Simulation summary

compound, case, functional, remark, Bader charge on Al at the site of attack [e], Bader effective charge of the departing O atom [e], net atomic charge of the molecule's attacking H from Bader analysis [e], Bader charge on the transferred H atom [e]
amorphous Al3O3N, "reaction Al-O + H2 → Al-H + H-O of one molecule with one Al-O bond, at one 1.78 Å bond picked for a low product, with the attacked Al bonded to 4 O and 1 N, and the leaving O to 3 Al at angles of 131° and 134° to the bond, in the product", r2SCAN+rVV10, a learned potential made the glass; other bonds change too; the attacked bond doesn't fully break, 2.49, -1.54, -0.78, 0.66